We ran r2SCAN+SOC on an In2Te(0001) slab in P-3m1, trigonal (22.1 Å thick film) and found that its work function is 3.77 eV. When the (100) surface of Pd8As2P in C2/m (6.7 Å film) is calculated with r2SCAN meta-GGA, the work function is 4.78 eV. We ran TM on a sheet of Ni2SnTe2 in P63/mmc (1 layer) and found that its work function is 4.95 eV. When a (110)-oriented film of TiRuIrAl (thickness of about 11 Å, with substitution of the outermost Al by Ga) is calculated with HSE06 hybrid DFT (remark: doubtful: this k-mesh is coarse for a metal), the work function is 4.42 eV. We ran AM05 on the (11-20) surface of NiAuIn2 in P-3m1 (8.3 Å film) and found that its work function is 4.01 eV. We ran HISS on a NiCu3(1 0 0) slab in I4/mmm, tetragonal (8.9 Å thick film) and found that its work function is 4.55 eV. We ran WC on a Mg5In(10-10) slab in R32, rhombohedral (4.7 Å thick film) and found that its work function is 3.21 eV. We ran optB88-vdW on a MgZrPdCu(1 1 0) slab in F-43m, cubic (9.1 Å thick film) and found that its work function is 3.84 eV. We ran vdW-DF-C09 on a ScGeO(1 0 0) slab in P4/nmm, tetragonal (9.2 Å thick film) and found that its work function is 3.48 eV. We ran HSE06 hybrid DFT on the (100) surface of Zr5NO2 in C2/c (10.1 Å film) and found that its work function is 3.06 eV. We ran r2SCAN+rVV10 on a Be6NiZn(11-20) slab in R-3m, rhombohedral (5.5 Å thick film) and found that its work function is 5.08 eV. When an YIrGa(0 0 1) slab in Pnma, orthorhombic (11.5 Å thick film) is calculated with SCAN+rVV10, the work function is 3.12 eV. When a CaAuAs(11-20) slab in P-6m2, hexagonal (19.5 Å thick film) is calculated with BEEF-vdW, the work function is 4.08 eV. When a Ru2Ir3Zn(1 1 0) slab in P4/mmm, tetragonal (3.8 Å thick film) is calculated with r2SCAN+SOC, the work function is 5.15 eV. When a CoTi2S4(0 1 0) slab in C2/m, monoclinic (5.0 Å thick film) is calculated with GGA-PBEsol, the work function is 5.04 eV. When a Ti3Nb2Al2(0001) slab in R-3m, rhombohedral (20.0 Å thick film) is calculated with AM05, the work function is 2.86 eV. We ran r2SCAN meta-GGA on a Ti5Mo(0 0 1) slab in P-1, triclinic (13.2 Å thick film) and found that its work function is 4.29 eV. When the (1 1 0) surface of lautite (CuAsS) (3.6 Å thick film) is calculated with r2SCAN meta-GGA, the work function is 5.18 eV. When Sb_{Se} (next to 1 Mo and 2 Ti) in a sheet of Ti2ZrMoSe8 (1 in every 16 substituted) is calculated with r2SCAN meta-GGA (remark: doubtful), the work function is 5.53 eV. We ran GGA-PBEsol on a (100) film of RhPt5 (about 10 Å thick) and found that its work function is 5.72 eV. We ran GGA-PBEsol on a Hf6FeNi(1 0 0) slab in I4/mmm, tetragonal (4.5 Å thick film) and found that its work function is 3.83 eV. We ran WC on a Ti2Nb3N5(0 0 1) slab in C2/m, monoclinic (19.4 Å thick film) and found that its work function is 2.97 eV. When a (001)-oriented film of Sc2GaSn3 (ca. 8 Å thick, in the ordered crystal's own setting, outermost Sn sites occupied by Al) is calculated with MVS, the work function is 3.68 eV. We ran r2SCAN+rVV10 on the (110) surface of VRh in P4/mmm (15.3 Å film) and found that its work function is 4.70 eV. We ran r2SCAN meta-GGA on the (311) surface of Pd in Fm-3m (3.5 Å film) and found that its work function is 4.72 eV. As measured, Pd (fcc, Fm-3m) has a work function of 5.12 eV. We ran r2SCAN meta-GGA on a Nb4W3(0 1 0) slab in Cm, monoclinic (6.4 Å thick film) and found that its work function is 3.92 eV. We ran HSE06 hybrid DFT on the (110) surface of VCo4Al5 in P4/mmm (7.9 Å film) and found that its work function is 4.54 eV. We ran GGA-PBEsol on an Ir3Ni(1 0 0) slab in I4/mmm, tetragonal (7.5 Å thick film) and found that its work function is 5.53 eV. When the (100) surface of CoNi3Al3 in Imm2 (5.3 Å film) is calculated with GGA-PBEsol, the work function is 4.41 eV. We ran r2SCAN+SOC on the (100) surface of Ca2Pd2Bi in C2/c (14.6 Å film) and found that its work function is 2.89 eV. We ran GGA-PBEsol on a Ru2CoNi3(11-20) slab in P3m1, trigonal (3.9 Å thick film) and found that its work function is 4.53 eV. We ran r2SCAN+SOC on a TaMo10(1 0 0) slab in C2/m, monoclinic (11.2 Å thick film) and found that its work function is 3.75 eV.